| crystal | space group | case | method | remark | result |
|---|---|---|---|---|---|
| amorphous In-Ga-Zn oxide (In:Ga:Zn = 5:1:3) | - | O atom (of a hydroxyl; neighbours In at 2.21 Å (which has 6 O), In at 2.24 Å (5 O), In at 2.37 Å (6 O); H at 0.992 Å; 0.99 Å from the defect) at interstitial H (charge +1; as a hydroxyl; nearest metals Ga at 2.5 Å, In at 2.6 Å, In at 2.6 Å, In at 2.9 Å and In at 3.1 Å) | r²SCAN with half a core hole | such values missed their lab check; a learned potential made the glass | shift of the onset of the O K-edge absorption (relative to the same atom without the defect) 1.88 eV; shift of the centroid of the O K-edge absorption (relative to the same atom without the defect) 1.61 eV |
| amorphous In-Ga oxide (In:Ga = 1:5) | - | O atom (bonded to 3 Ga at 1.82 to 1.89 Å), defect-free, quenched sample 6 | r²SCAN with semicore states | such values missed their lab check; a learned potential made the glass | quadrupole coupling C_Q of ¹⁷O 5.21 MHz |
| IrF₆ adsorbed on Ir(111) with an B precoverage of 21.3 nm⁻² | - | 1.03 nm² surface supercell | rev-vdW-DF2 | this method missed its lab check on clean surfaces; the surface itself rearranges; an adsorbed state may be short-lived; the search may have missed a lower arrangement of the layer | adsorption energy (negative if bound) -4.87 eV; change in adsorption energy from the clean surface (positive if weaker) -2.54 eV |
| 4H-silicon carbide | - | substitutional chlorine impurity at the carbon site neighboring a substitutional boron impurity at the silicon site, 4H polytype, charge -1, spin 1/2, on the hexagonal site of C and the quasi-cubic site of Si, about C1 symmetry, nucleus: B with 3 C at 1.65 Å, part of the defect, 3.91 Å from the atom with the most spin | HSE06 | - | quadrupole coupling eQVzz/h of ¹¹B 3.96 MHz; field-gradient asymmetry η 0.03; net spin on the atom (in its Voronoi cell) 0.003 electrons; net p spin on the atom (in its PAW sphere) 0.001 electrons |
| AbbA BccB → AbbA CaaC sliding transition in GaSe-type In₂SeTe bilayers with Se faces at the interface (Te-In-In-Se below, Se-In-In-Te above) | - | stacking written from the bottom layer up, anion sites capitalized | LDA | not checked against measurements | lattice constant (fixed at the lone layer's) 4.097 Å; change in the electrostatic potential step (vacuum above minus below) -41.2 mV; switchable 2D polarization (half the magnitude of the change in the vertical dipole per area) 0.182 pC/m; sliding barrier 29.51 meV per unit cell; sliding barrier per area 2.031 meV/Å²; peak interlayer shear stress 443 MPa |
| cubic diamond (carbon) | - | hydrogen interstitial neighboring a substitutional beryllium dopant, charge 0, spin 1/2, about Cs symmetry, nucleus: C with 3 C at 1.50 to 1.52 Å and 1 Be at 1.58 Å, 2.74 Å from the atom with the most spin, mean of 2 alike | HSE06 | probably depends on the cell's size | principal ¹³C hyperfine value (smallest in size) 0.17 MHz; principal ¹³C hyperfine value (middle in size) 0.43 MHz; principal ¹³C hyperfine value (largest in size) 17.5 MHz; core-polarization part of the isotropic ¹³C hyperfine coupling -5.96 MHz |
| amorphous In-Zn oxide (In:Zn = 5:1) | - | O atom (bonded to 4 In; 3.08 Å from the defect) at an O vacancy holding two H (charge 0; as two H on metals; the missing O was bonded to 2 In and 1 Zn; nearest metals Zn at 2.0 Å, In at 2.2 Å, In at 2.5 Å, Zn at 2.7 Å and In at 3.5 Å) | r2SCAN | such values missed their lab check; a learned potential made the glass; includes a lasting rearrangement of the glass | quadrupole coupling C_Q of ¹⁷O -1.95 MHz; field-gradient asymmetry η 0.44 |
| cation-deficient wurtzite Zn₀.₆₇Mg₀.₃₃O with 4.17% of cation sites vacant to compensate La on 8.33% of cation sites | - | zero pressure, single Zn₂₆Mg₁₆La₄O₄₈ SQS realization, uniform (no nucleation or domain walls) switching through the layered hexagonal structure | r²SCAN+rVV10 | not checked against measurements; includes an atom's hop to another site | spontaneous polarization (half the charge switched along c) 81.0 μC/cm² |
| fcc Cu Σ7 (111) twist boundary with Ru | - | substitutional (Cu replaced), solute loading 2.58 atoms per nm² | r²SCAN + Landauer transport | this method missed its lab check on pure metals' clean boundaries; the solute hardly binds there; the solute's site lies off the boundary plane; the solute changed the boundary's structure; may not be converged | specific resistance added to the clean boundary's 0.448 fΩ m²; specific resistance 0.552 fΩ m²; mean electron reflection probability 38.1 %; Landauer conductance per area 0.6903 ×10¹⁵ S/m² |
| NbN (niobium nitride) | P6̄m2, No. 187 | vacancy-mediated platinum diffusion, substituting for N, as a complex with a vacant N site | RPBE on r²SCAN geometries | not checked against measurements | solute-vacancy binding energy (positive if they attract) 0.80 eV |
| hydroxylated (101) face of α-cristobalite SiO₂ with 4.9 OH nm⁻² present as single silanols | - | band of the symmetric Si-C stretch of CH3 bonded to Si (mixed with the symmetric Si-O stretch of O bonded to two Si; one mode per cell) at the reacting site before the step O-SiMe3* + Sn(NMe2)4 → O-Sn(NMe2)3* + SiMe3(NMe2) (earlier: SiMe3(NMe2) binds at O-H and loses NMe2 as HNMe2), 1.6 nm² supercell | rev-vdW-DF2 | - | mean length of the stretching bonds 1.871 Å |
| wurtzite gallium nitride | - | substitutional manganese impurity at the gallium site neighboring a substitutional calcium impurity at the gallium site, charge +1, spin 1, about Cs symmetry, nucleus: Ga with 4 N at 1.92 to 2.03 Å, 3.2 Å from the atom with the most spin, mean of 2 alike | HSE06 | - | quadrupole coupling eQVzz/h of ⁶⁹Ga 25.9 MHz; field-gradient asymmetry η 0.18; net spin on the atom (in its Voronoi cell) 0.008 electrons; net s spin on the atom (in its PAW sphere) 0.003 electrons; net p spin on the atom (in its PAW sphere) 0.006 electrons |